Calculations on arsenic incorporated on the tin sublattice (site 2 of 3) in Ca2RhIr3Sn4 (#21) (1 of 12 replaced) with PET-OMat-S (machine-learned potential) yield a substitution energy of -0.02 eV.

With r2SCAN, we obtain for Os substituting for Fe in FeSi2 (P4/mmm) (1 in 8) a substitution energy of 0.26 eV.

Calculations on tantalum incorporated on the hafnium sublattice (site 3 of 3) in Hf5Ti2C7 (#2) (1 of 10 replaced) with PET-OMAD-S (machine-learned potential) yield a substitution energy of 0.06 eV.

With r2SCAN, we obtain for manganese incorporated on the ruthenium sublattice in RuPd7 (#225) (1 of 4 replaced) (remark: doubtful) a substitution energy of -2.12 eV.

With PBEsol, we obtain for lead incorporated on the bismuth sublattice in Na2YBiTe4 (#10) (1 of 4 replaced) a substitution energy of 0.49 eV.

With HSE06, we obtain for Pb substituting for Ge in Ag2GeSeTe2 (Cm) (1 in 6) a substitution energy of 0.22 eV.

Calculations on lead incorporated on the silver sublattice (4-fold site) in Ag6GeSO8 (#141) (1 of 12 replaced) with r2SCAN+rVV10 yield a substitution energy of -1.42 eV.

Calculations on gold incorporated on the titanium sublattice in TiS (#194) (1 of 18 replaced) with PET-OMat-S (machine-learned potential) yield a substitution energy of 4.41 eV.

Calculations on yttrium incorporated on the hafnium sublattice in HfGeO4 (#125) (1 of 8 replaced) with LDA (remark: doubtful: it includes the strain energy of another functional's geometry) yield a substitution energy of 2.26 eV.

Calculations on tin incorporated on the silicon sublattice in ZrCo3Si2 (#191) (1 of 12 replaced) with r2SCAN+SOC (remark: doubtful: it includes the strain energy of another functional's geometry) yield a substitution energy of 2.81 eV.

Calculations on Ru substituting for Cd in ilmenite CdSnO3 (R-3) (1 in 8) with PET-OMat-S (machine-learned potential) yield a substitution energy of 2.83 eV.

With AM05, we obtain for K substituting for La (15-fold site) in LaPtSn2 (P21/m) (1 in 8) (remark: doubtful: it includes the strain energy of another functional's geometry) a substitution energy of 2.36 eV.